Calculated properties

Crystal & System & Theory & Remark & Result \\
\hline
Zn segregated at the Σ3 (112)[1$\bar{1}$0] symmetric tilt grain boundary in fcc Cu & substituting for Cu 2.5 Å from the boundary plane, one solute atom per 0.63 nm² & r2SCAN meta-GGA & this method missed its lab check & segregation energy from a substitutional site in bulk Cu (negative if bound) -0.02 eV \\
Si at the coincidence interface of Cu(111) with O-terminated α-quartz SiO2(0001) & substituting on the most open Cu site, one solute atom per 0.66 nm², matched at 4:1 surface cells, rotated by 0°, SiO2 strained by 2.8% and 2.8% & r2SCAN meta-GGA & not checked against measurements; an idealized interface, with no sites tried inside the SiO2 & segregation energy from a substitutional site in bulk Cu (negative if bound) -1.64 eV \\
silver segregated at the Cu(111)∥Al-terminated wz-AlN(0001) coincidence interface & one solute atom per 0.72 nm², matched at 13:9 surface cells, rotated by 13.9°, AlN strained by -2.2% and -2.2% & RPBE & not checked against measurements; an idealized interface, with no sites tried inside the AlN & segregation energy from a substitutional site in bulk Cu (negative if bound) (most stable site) -0.28 eV \\
Cl at the Cu/α-Al$_{2}$O$_{3}$ coincidence phase boundary, (111) plane of Cu against the Al-terminated (0001) plane of α-Al$_{2}$O$_{3}$ & one solute atom per 0.72 nm², matched at 13:4 surface cells, rotated by 13.9°, Al2O3 strained by -4.2% and -4.2% & RPBE & not checked against measurements; an idealized interface, with no sites tried inside the Al2O3; the cell's two interfaces act on each other across the thin layer & segregation energy from a substitutional site in bulk Cu (negative if bound) (most stable site) -1.97 eV \\